First-principles data

Formula; Functional; Energy referenced to the starting point [eV]
Si: silicon with 1 C and 4 O added, structure 916df4; r2SCAN meta-GGA; -0.35